First-principles data

We ran rev-vdW-DF2 on an ordered monolayer of the alcohol C4H10O (R-OH → RO* + ½ H2, R = butyl) on clean platinum (111) surface (3.75 molecules/nm², 1 per cell) (remark: this kind of calculation missed its lab check; such tilts were far too large) and found that its chain tilt θ$_{t}$ away from the perpendicular to the surface is 63 °.